First-principles data

We ran r2SCAN+rVV10 on Tl2InPaCl8 (P2/m) and found that its mean Bader basin volume (Tl) is 32.6 Å³, its mean Bader basin volume (In) is 32.1 Å³, its mean Bader basin volume (Pa) is 17.7 Å³ and its mean Bader basin volume (Cl) is 32.3 Å³.
When YScAu$_{2}$ (P4/mmm) is calculated with r²SCAN, the mean Bader basin volume (Y) is 15.7 Å³, the mean Bader basin volume (Sc) is 11.0 Å³ and the mean Bader basin volume (Au) is 28.9 Å³.
We ran r²SCAN on Ca$_{2}$Cu$_{2}$Ga (C2/c) and found that its mean Bader basin volume (Ca) is 14.8 Å³, its mean Bader basin volume (Cu) is 22.6 Å³ and its mean Bader basin volume (Ga) is 27.4 Å³.
When Y$_{2}$In$_{3}$Si (Pmm2) is calculated with r²SCAN, the mean Bader basin volume (Y) is 17.9 Å³, the mean Bader basin volume (In) is 27.9 Å³ and the mean Bader basin volume (Si) is 25.5 Å³.